* pristine bixbyite-type Y2O3(111), surface Y atom (bonded to 5 O, and to O of the adsorbate; 1.0 Å below the adsorbate-free surface's top heavy atom) beside reacted MoO2Cl2 (split into ClMoO2 (on O and Y) and Cl (on Y)), adsorbed at a surface density of 0.52 × 10¹⁴ per cm²: PBEsol ΔSCF on r2SCAN+rVV10 geometries (remark: its lab check passed, but had no case like this; its calibration, in a metal, may not carry over; other products may be lower; less sure for a transition metal in a compound) Y 3d5/2 binding energy (referenced to the vacuum level of the adsorbate-free surface, calibrated to one measured line) 161.08 eV